[rev-vdW-DF2] atomic Cl adsorbed on Ni/Si-terminated NiSi(010) (axes b < a < c): d(Cl_ads–Si_surf), shortest = 2.12 Å
[r2SCAN+rVV10] SiCl4 adsorbed on bare 4H-SiC(11-20), associative (non-dissociative) adsorption at 0.93 nm⁻² (remark: at best metastable, as a reacted form is lower in r2SCAN+rVV10): length of the shortest adsorbate-to-surface Cl-Si bond = 2.60 Å, largest Δr(Si–Cl) upon adsorption = 0.046 Å
[rev-vdW-DF2] WCl6/CoSi2(111), clean surface, Si-Co-Si trilayer termination, associative (non-dissociative) adsorption at 0.91 nm⁻² (remark: at best metastable, as a reacted form is lower in r2SCAN+rVV10): length of the shortest adsorbate-to-surface Cl-Si bond = 2.28 Å
[rev-vdW-DF2] atomic Cl adsorbed on Co/Si-terminated CoSi(100) precovered with 8.5 Cl per nm², surface cell area 1.17 nm² (remark: the surface itself rearranges; the layer rearranges into a higher form than its reference, and a lower one may exist): d(Cl_ads–Si_surf), shortest = 2.23 Å, d(Cl_ads–Co_surf), shortest = 2.30 Å
[r2SCAN+rVV10] HCl/β-Si3N4(0001) (clean surface), associative (non-dissociative) adsorption at 0.67 nm⁻² (remark: the surface is metastable, as it has a lower form; at best metastable, as a reacted form is lower in r2SCAN+rVV10): length of the shortest adsorbate-to-surface Cl-Si bond = 2.35 Å, largest Δr(Cl–H) upon adsorption = 0.019 Å
[rev-vdW-DF2] TiCpCl3 adsorbed on Si-terminated C49-TiSi2(021) (axes a < c < b): d(Cl_ads–Si_surf), shortest = 2.39 Å, d(Cl_ads–Ti_surf), shortest = 2.67 Å, maximum Ti-C bond length within the adsorbate = 2.40 Å, longest carbon-carbon bond length in the adsorbate = 1.43 Å, maximum Ti-Cl bond length within the adsorbate = 2.44 Å
[rev-vdW-DF2] Cl atom adsorbed on the Si-terminated NbSi2(10-12) surface: d(Cl_ads–Si_surf), shortest = 2.20 Å, d(Cl_ads–Nb_surf), shortest = 2.63 Å
[rev-vdW-DF2] Ni(tmeda)Cl2 adsorbed on Si-terminated NiSi2(111), tmeda: tetramethylethylenediamine (remark: some starts fell apart, so it may be short-lived): d(Cl_ads–Si_surf), shortest = 2.29 Å, maximum Ni-N bond length within the adsorbate = 2.06 Å, maximum C-N bond length within the adsorbate = 1.49 Å, C–C bond length in the adsorbate = 1.51 Å, maximum Ni-Cl bond length within the adsorbate = 2.30 Å
[rev-vdW-DF2] MoCl5 adsorbed on I-precovered (5.2 nm⁻²) Si-terminated Mo3Si(110), surface cell area 1.35 nm² (remark: an adsorbed state may be short-lived): d(Cl_ads–Si_surf), shortest = 2.28 Å, d(Cl_ads–Mo_surf), shortest = 2.46 Å, maximum Mo-Cl bond length within the adsorbate = 2.48 Å
[rev-vdW-DF2] SiClI3 adsorbed on the Si-terminated (112) surface of tetragonal WSi2 (remark: an adsorbate has partly split): d(Cl_ads–Si_surf), shortest = 2.17 Å, d(I_ads–Si_surf), shortest = 2.57 Å, adsorbate Cl–Si bond length = 2.64 Å, maximum Si-I bond length within the adsorbate = 2.90 Å
[r2SCAN+rVV10] adsorbed HCl on the clean p(2×2)-reconstructed Si0.5Ge0.5(100) surface with buckled dimers, associative (non-dissociative) adsorption at 0.82 nm⁻² (remark: one random arrangement of the alloy; at best metastable, as a reacted form is lower in r2SCAN+rVV10): length of the shortest adsorbate-to-surface Cl-Si bond = 2.75 Å, largest Δr(Cl–H) upon adsorption = 0.039 Å